Calculated properties

Ga₇Te₁₀ (space group R32, no. 155), zinc interstitial defect (Znᵢ) by the study of a defect in DD-RSH-CAM (with r2SCAN+rVV10's lattice and size correction) → DD-RSH-CAM donor transition level below the conduction band minimum 0.57 eV, depth of the deepest CTL from the closest band edge (DD-RSH-CAM functional) 0.57 eV
W₈ScCu₄Bi₃O₃₂ (space group P1̄, no. 2) by HSE06 → computed band gap E_g 2.5 eV
Au₅V (space group Cmmm, no. 65) by r2SCAN → calculated density 16.64 g/cm3, decomposition energy ΔE_d (compound minus competing phases) 39 meV per atom, E_coh per atom 3.68 eV/atom, density of states at the Fermi energy 0.36 per eV per atom
scandium tellurate (space group P321, no. 150) by HSE06+D3 → magnetization M 0.0 μB per atom